Computed values

## alpha-quartz silica (space group P3221, #154), C–K defect pair (C(O)–K(i)), charge +2, C1 symmetry, atom: the defect's C, with 1 O, 2 Si and 1 K as neighbours
DFT (r2SCAN) results
single-atom (Einstein) wavenumber (stiffest axis, with all other atoms held): 843 cm-1
single-atom (Einstein) wavenumber (middle axis, with all other atoms held): 681 cm-1
single-atom (Einstein) wavenumber (softest axis, with all other atoms held): 401 cm-1

## Si (silicon), C–Sb defect pair (C(Si)–Sb(Si)), charge -1, Cs but nearly C3v symmetry, atom: the defect's C, with 3 Si as neighbours
DFT (r2SCAN) results
single-atom (Einstein) wavenumber (stiffest axis, with all other atoms held): 707 cm-1
single-atom (Einstein) wavenumber (middle axis, with all other atoms held): 683 cm-1
single-atom (Einstein) wavenumber (softest axis, with all other atoms held): 258 cm-1

## 4H-silicon carbide (space group P63mc, #186), Sc–C defect pair (Sc(Si)–C(i)), 4H polytype, charge -2, Cs symmetry, atom: the defect's C, with 1 C, 2 Si and 1 Sc as neighbours
DFT (r2SCAN) results
single-atom (Einstein) wavenumber (stiffest axis, with all other atoms held): 1190 cm-1
single-atom (Einstein) wavenumber (middle axis, with all other atoms held): 669 cm-1
single-atom (Einstein) wavenumber (softest axis, with all other atoms held): 577 cm-1

## beta-silicon nitride, H at an interstitial site (H(i)), charge +1, C3 symmetry, atom: the defect's H, with 1 N as neighbours
DFT (r2SCAN) results
single-atom (Einstein) wavenumber (stiffest axis, with all other atoms held): 2348 cm-1
single-atom (Einstein) wavenumber (middle axis, with all other atoms held): 1352 cm-1
single-atom (Einstein) wavenumber (softest axis, with all other atoms held): 1349 cm-1

## monoclinic hafnium oxide, vacancy–H defect pair (V(O)–H(i)), charge -1, at a 4-fold site of O, C1 symmetry, atom: the defect's H, with 3 Hf and 3 O as neighbours
DFT (r2SCAN) results
single-atom (Einstein) wavenumber (stiffest axis, with all other atoms held): 1477 cm-1
single-atom (Einstein) wavenumber (middle axis, with all other atoms held): 1112 cm-1
single-atom (Einstein) wavenumber (softest axis, with all other atoms held): 764 cm-1